In2GaAsSb2 [Imm2], +1.2% (010) biaxial strain | PET-OMat-S (machine-learned potential) | volume: 32 Å³ per atom
Al4NPSb2 [R3m] | PBEsol | volume: 22 Å³ per atom
ordered Ga0.8In0.2N [Immm] | PET-OMat-S (machine-learned potential) | volume: 10 Å³ per atom
WMo3SeTe7 [P3m1] | rVV10 | volume: 26 Å³ per atom
TiMo7 [C2/m], -3% strain applied along the [001] axis | EAM (force field) | volume: 16 Å³ per atom
La2NiSnO6 [P21/c] | PBE | volume: 13 Å³ per atom
ZrMoN2 [P-3m1] | SevenNet-l3i5 (machine-learned potential) | volume: 11 Å³ per atom
B3 AlP | PBE+D3(BJ) | volume: 20 Å³ per atom
Ta5Ge3 [I4/mcm] | PET-OMAD-S (machine-learned potential) | volume: 16 Å³ per atom
Zn2SSe [P3m1], -3% biaxial strain in the (0001) plane | PBE | volume: 21 Å³ per atom
NaLiNb2O6 [R3], -1.5% (11-20) biaxial strain | PBEsol | volume: 12 Å³ per atom
ordered In0.6Ga0.4N [Cm], +0.75% strain applied along the [010] axis | PBEsol | volume: 14 Å³ per atom